DFT results

With r²SCAN, we obtain for a neutral vacant oxygen site in Ac5Pd2O12 (C2/m) a total magnetic moment change ΔM upon vacancy formation of -1.9 μB.

With r2SCAN+U, we obtain for a neutral vacant vanadium site in NaV2O4 (C2/c) a total magnetic moment change ΔM upon vacancy formation of -5 μB.

With r2SCAN+U, we obtain for a neutral vacant chromium site in yttrium orthochromite (Pnma) a total magnetic moment change ΔM upon vacancy formation of 0.00 μB.

With r²SCAN, we obtain for a neutral vacant nitrogen site in Sc6CN2 (C2/m) a total magnetic moment change ΔM upon vacancy formation of 0.77 μB.

Calculations on a neutral vacant niobium site in NbNiGe (Pnma) with PBEsol yield a total magnetic moment change ΔM upon vacancy formation of 0.00 μB.

With r²SCAN, we obtain for a neutral vacant nitrogen site in BaGaN (C2/m) a total magnetic moment change ΔM upon vacancy formation of 1.47 μB.

With r²SCAN, we obtain for a neutral O vacancy in Pd2InO4 (I41/a) a total magnetic moment change ΔM upon vacancy formation of 0.00 μB.

Calculations on a neutral vacant oxygen site in magnesium aluminum oxide spinel (Fd-3m) with r²SCAN yield a total magnetic moment change ΔM upon vacancy formation of 0.00 μB.

With r²SCAN, we obtain for a neutral O vacancy in LaLuO2 (R-3m) a total magnetic moment change ΔM upon vacancy formation of 0.00 μB.

With r²SCAN, we obtain for a neutral vacant nitrogen site in antiperovskite Ce3AlN a total magnetic moment change ΔM upon vacancy formation of 0.00 μB.

Calculations on a neutral N vacancy in Hf2TiN2 (C2/m) with r²SCAN yield a total magnetic moment change ΔM upon vacancy formation of 1 μB.

With r2SCAN+rVV10, we obtain for a neutral vacant aluminum site in Zn3Al2Te6 (P1) a total magnetic moment change ΔM upon vacancy formation of 0.00 μB.